Simulation summary

Compound & Space group & System & Functional & Remark & Result & observed \\
\hline
Fm-3m ZrB12(100) on C2/c BiVO4(010) & - & - & r2SCAN+rVV10 with HSE06 band edges & this method failed a lab check: a barrier's change between two metals on one substrate & E$_{c}$ − E$_{F}$ at the interface 0.18 eV & - \\
trilithium niobate (Li$_{3}$NbO$_{4}$) & P2/c, #13 & fluorine atom occupying an oxygen lattice site, 4g site at (0.26, 0.14, 0.02) & r2SCAN with HSE06 band edges & - & transition level ε(+/0) measured down from the CBM 1.27 eV & - \\
intermetallic Zr$_{3}$Co$_{8}$Ni & R3m, #160 & - & r2SCAN+SOC & - & anisotropy constant K 0.15 MJ/m³; MCA energy 0.018 meV per magnetic atom; magnetocrystalline anisotropy field μ₀H_A 0.48 T; κ (magnetic hardness) 0.57; theoretical maximum energy product 113 kJ/m³ & - \\
anatase titanium(IV) oxide & - & - & r2SCAN0 & - & E$_{form}$ -3.4 eV per atom & formation enthalpy = -223 kcal/mol (anatase) \\
calcium manganese scandium oxide Ca$_{2}$MnScO$_{6}$ & P2$_{1}$/c, #14 & - & HSE06 & - & largest magnitude of the magnetisation integrated over one Mn-centred atomic sphere 2.68 μ_B; largest magnitude of the magnetisation integrated over one O-centred atomic sphere 0.53 μ_B & - \\
thallium(I) metavanadate (TlVO$_{3}$) & Pbcm, #57 & - & GW (G0W0 from r2SCAN) & - & calculated band-gap energy 4.6 eV & - \\
intermetallic Zr$_{2}$CoRh & Pmn2$_{1}$, #31 & - & r2SCAN+SOC & - & m$_{orb}$(Co) for M ∥ c 0.050 μ_B & - \\
3R graphite (carbon) & - & at 600 kelvin & r2SCAN+rVV10 & metallic, and in good metals electrons carry most of the heat; the lattice part leaves out scattering by electrons, so may be too high & lattice thermal conductivity along the a axis 540 W/mK; κ$_{lat}$ (b axis) 540 W/mK & - \\
BaSrInGa & F-43m & - & r2SCAN & - & V/N 35 A^3/atom & - \\
PbCo2(HPO3)3 & Cm & - & r2SCAN+U & - & one-dimensional rms displacement of Pb atoms at 0 K 0.040 Å; one-dimensional rms displacement of Co atoms at 0 K 0.043 Å; one-dimensional rms displacement of H atoms at 0 K 0.128 Å; one-dimensional rms displacement of P atoms at 0 K 0.044 Å; one-dimensional rms displacement of O atoms at 0 K 0.064 Å & - \\
a-O$_{45.45}$Hf$_{18.18}$Si$_{18.18}$N$_{18.18}$ & - & selenium atom occupying an oxygen site, mean value for the sites sampled & HSE06 & this method failed its lab check in oxides; a learned potential made the glass; the carrier often lies away from the defect & transition level ε(0/−) measured from the VBM 3.84 eV; transition level ε(0/−) measured down from the CBM 0.55 eV & - \\
intermetallic La$_{3}$Co$_{3}$Au & P2$_{1}$/m, #11 & - & r2SCAN & - & calculated band-gap energy 0.0 eV & - \\